First-principles data

Formula & Symmetry & Case & Theory & Remark & Result \\
\hline
Mo$_2$Ti$_2$CN$_3$ & R3m & - & PET-OMAD-S (machine-learned potential) & - & K$_0$ 284 GPa \\
ordered CdS$_{0.25}$Te$_{0.75}$ & Pmm2 & - & DFT-PBEsol & without LO-TO splitting & highest Γ-point phonon frequency 256 cm⁻¹ \\
WReSTe$_3$ & P3m1 & - & PBE+D3(BJ) & - & cell volume per atom 21.8 Å^3/atom \\
SiC & Pmm2 & - & DFT (LDA) & - & density of states within about 0.4 eV of the Fermi energy 0.130 states/eV per atom \\
rhombohedral Co12HoB6 & R-3m, #166 & - & DFT-PBE & - & cell volume per atom 9.9 Å^3/atom \\
LiBeP & P4/nmm & - & DFT-PBEsol & - & calculated energy gap 1.06 eV \\
Al2O3 & Pna21 & -2% biaxial strain in the (001) plane & DFT-PBEsol & - & directionally averaged hole effective mass (harmonic mean) 2.399 mₑ; strain energy 9.907 meV per atom; average in-plane normal stress (+ tensile, − compressive) -8.925 GPa \\
Li2Sr2PAs & Pmm2 & - & DFT-PBE & without LO-TO splitting & highest Γ-point phonon frequency 410 cm⁻¹ \\